rev-vdW-DF2 run on OH-terminated α-cristobalite SiO2(101) with 4.9 single Si-OH groups per nm², band of the Si-O stretch of O bonded to Hf and Si (mixed with the Hf-O stretch of O bonded to Hf and Si; one mode per cell) at the reacting site before the step O-HfCl3* + MeOH → O-HfCl2(OMe)* + HCl (earlier: HfCl4 binds at O-H and loses Cl as HCl), A_cell = 1.6 nm² (remark: not checked against measurements) finished: per-cell infrared absorption intensity for light polarized normal to the surface = 330 km/mol
rev-vdW-DF2 run on H-passivated Si(100)-2×1 surface made up of H–Si–Si–H dimers, band of the Si-H stretch of SiH bonded to three Si (6 modes per cell) at the reacting site before the step Si-H* + Ru(EtCp)(dmpd) → Si-Ru(EtCp)* + Hdmpd (dmpd = 2,4-dimethylpentadienyl), A_cell = 1.2 nm² (remark: not checked against measurements) finished: per-cell infrared absorption intensity for light polarized normal to the surface = 100 km/mol